Within r²SCAN, ordered Ga0.75Al0.25Sb0.5P0.5 [Cmm2] is found to have a hole effective mass m_h* harmonically averaged over directions of 0.169 m₀.
SnTl2Se2O8 [R-3m] was studied in TM, where its hole effective mass m_h* harmonically averaged over directions equals 2.771 m₀.
Within MVS, Al4N3P [P-43m] is found to have a hole effective mass m_h* harmonically averaged over directions of 0.630 m₀.
ordered BaAl0.5Ga1.5O4 [P1] was studied in PBEsol (remark: doubtful), where its hole effective mass m_h* harmonically averaged over directions equals 4.566 m₀.
ZnGa2Se3S [Cm] was studied in r2SCAN+D4 (remark: doubtful), where its hole effective mass m_h* harmonically averaged over directions equals 0.370 m₀.
Within PBEsol, BaAgBiTe3 [P21/m] is found to have a hole effective mass m_h* harmonically averaged over directions of 0.886 m₀, a Voigt–Reuss–Hill shear modulus of 17.46 GPa, a Young's modulus (Voigt–Reuss–Hill average) of 44.42 GPa, a Hill-averaged Poisson ratio of 0.272 and an aggregate compressional wave velocity V_P of 2.830 km s⁻¹.
ordered BeZn0.5Cd0.5S2 [Pm] was studied in optPBE-vdW (remark: doubtful), where its hole effective mass m_h* harmonically averaged over directions equals 0.905 m₀.
Within MGGAC, Ca4As2HBr [R-3m] is found to have a hole effective mass m_h* harmonically averaged over directions of 0.854 m₀.
Within r2SCAN+rVV10, ScAlSi2O7 [C2] is found to have a hole effective mass m_h* harmonically averaged over directions of 2.439 m₀.
Within r²SCAN, Ag2CdSiO4 [I-42m] (remark: doubtful) is found to have a hole effective mass m_h* harmonically averaged over directions of 1.810 m₀.
ordered Rb0.5K0.5Se0.5S0.5 [P3m1] was studied in r²SCAN (remark: doubtful: two programs disagree under PBEsol), where its hole effective mass m_h* harmonically averaged over directions equals 2.052 m₀.
Within AM05, RbCsSe [P4/nmm] is found to have a hole effective mass m_h* harmonically averaged over directions of 1.966 m₀.
Na2YBiO4 [P2/m] was studied in LDA, where its hole effective mass m_h* harmonically averaged over directions equals 0.913 m₀.
Within r2SCAN+D3(BJ), Bi2In2S3O3 [P1] is found to have a hole effective mass m_h* harmonically averaged over directions of 1.186 m₀.
Mn3ReGa4Si4 [I4mm] was studied in SOGGA11 (remark: doubtful: the gap is so narrow that the bands may be inverted), where its hole effective mass m_h* harmonically averaged over directions equals 0.961 m₀.
Within TASK, CuC2N3 [Cmcm] (remark: doubtful) is found to have a hole effective mass m_h* harmonically averaged over directions of 1.015 m₀.
CaLa2TiO6 [C2/m] was studied in PBEsol, where its hole effective mass m_h* harmonically averaged over directions equals 1.929 m₀, its Voigt–Reuss–Hill shear modulus equals 51.83 GPa, its Young's modulus (Voigt–Reuss–Hill average) equals 138.6 GPa, its Hill-averaged Poisson ratio equals 0.337 and its aggregate compressional wave velocity V_P equals 6.046 km s⁻¹.
LiScNiGe [F-43m] was studied in rVV10, where its hole effective mass m_h* harmonically averaged over directions equals 0.376 m₀, its Voigt–Reuss–Hill shear modulus equals 62.77 GPa, its Young's modulus (Voigt–Reuss–Hill average) equals 155.2 GPa, its elastic tensor component C11 equals 154.6 GPa and its elastic tensor component C12 equals 69.86 GPa.
Within GAM, ordered Zn0.5Cd0.5Sb2 [Pc] is found to have a hole effective mass m_h* harmonically averaged over directions of 0.377 m₀, a highest Gamma-point phonon wavenumber of the calculated cell of 166.4 cm-1 and an alloy formation enthalpy from the Pna21 parent compounds ZnSb2 and CdSb2 of 6.442 meV per atom.
Within TASK, Cs2LiSb [F-43m] (remark: doubtful) is found to have a hole effective mass m_h* harmonically averaged over directions of 1.160 m₀.
Within r²SCAN, Ba4As2HBr [R-3m] (remark: doubtful) is found to have a hole effective mass m_h* harmonically averaged over directions of 1.780 m₀.
Within mBJ, In4SbP3 [P-43m] is found to have a hole effective mass m_h* harmonically averaged over directions of 0.178 m₀.
Within SCAN+rVV10, Mg2Pb3S5 [R-3m] is found to have a hole effective mass m_h* harmonically averaged over directions of 0.249 m₀.
Within AM05, SnSiO4 [P2221] is found to have a hole effective mass m_h* harmonically averaged over directions of 2.663 m₀.
YCuS2 [P3m1] was studied in r²SCAN, where its hole effective mass m_h* harmonically averaged over directions equals 0.544 m₀.
NaAgPtH6 [P312] was studied in TASK, where its hole effective mass m_h* harmonically averaged over directions equals 0.626 m₀.
GaAl2P2N [Imm2] was studied in r²SCAN, where its hole effective mass m_h* harmonically averaged over directions equals 0.353 m₀, its Voigt–Reuss–Hill shear modulus equals 63.30 GPa, its Young's modulus (Voigt–Reuss–Hill average) equals 159.8 GPa, its Hill-averaged Poisson ratio equals 0.262 and its empirically predicted hardness H_V equals 9.558 GPa.
Within PBEsol+D3(BJ), MgGa2Se4 [P-42m] (remark: doubtful) is found to have a hole effective mass m_h* harmonically averaged over directions of 0.829 m₀.
ordered MgSiP0.5Sb1.5 [C2] was studied in OFR2, where its hole effective mass m_h* harmonically averaged over directions equals 0.229 m₀.
Within GLLB-SC, Li4NCl [R-3m] (+1% biaxial strain in the (0001) plane, other dimensions held) (remark: doubtful) is found to have a hole effective mass m_h* harmonically averaged over directions of 1.134 m₀.
Within WC, MgLu2HfO6 [R-3] is found to have a hole effective mass m_h* harmonically averaged over directions of 3.123 m₀.
Sc2CF2 [P-3m1] was studied in PBEsol (remark: doubtful), where its hole effective mass m_h* harmonically averaged over directions equals 1.028 m₀.